First-principles data

RPBE predicts that the carbon-containing 70° asymmetric GB with boundary planes (10 $\bar{6}$ $\bar{4}$ 1) and (8 $\bar{6}$ $\bar{2}$ $\bar{9}$) in hcp ruthenium (most stable arrangement found, 7.94 solute atoms per nm²) (remark: not checked against measurements; the solute changed the boundary's structure) has an average E$_{seg}$ per solute atom with respect to the preferred site in bulk Ru, negative if bound of -1.21 eV.